Compound, Space group, System, Functional, Remark, Result, experimental value
Ti3Mn2 intermetallic, I4/mmm, -, r2SCAN+rVV10, -, mean atomic volume 14.1 Å3/atom, -
barium lanthanum antimonide Ba3La2Sb4, P-1, -, r2SCAN, -, theoretical density 5.66 g cm⁻³; energy above the convex hull of competing phases 31 meV/atom; atomization energy per atom 4.08 eV per atom, -
defect chalcopyrite Al2HgSe4, -, -, r2SCAN, -, bulk modulus B0 38 GPa, "bulk modulus = 66 GPa (defect chalcopyrite, second-order Birch-Murnaghan fit, high-pressure X-ray diffraction)"
ZnAlCrO4, Imma, -, r2SCAN+U, -, formation energy from the elements -2.62 eV per atom, -
LiSiON, Pca21, -, r2SCAN, -, calculated electronic band gap 6.16 eV, -
iron nickel germanide FeNiGe, Cmcm, (0 0 1) facet, r2SCAN, -, surface energy per unit area 1.28 J/m2, -
CsScS2, C2/c, -, HSE06, -, mean atomic volume 37.4 Å3/atom, -
strontium titanium oxide SrTi3O4, P21/m, -, r2SCAN+U, -, magnetic moment per atom 0.00 Bohr magnetons per atom, -
GaMg2N4P, Pc, -, r2SCAN+rVV10, -, magnetic moment per atom 0.00 Bohr magnetons per atom, -
magnesium manganese vanadium oxide Mg3MnVO5, Cm, -, r2SCAN+U, -, formation energy from the elements -2.64 eV per atom, -
Ge2O6Te, P-31m, -, r2SCAN, without LO-TO splitting, maximum zone-center phonon frequency (no LO-TO splitting) 698 cm^-1, -
Ag11AlF39Fe3Mg11O3, P1, -, r2SCAN, -, mean atomic volume 12.0 Å3/atom, -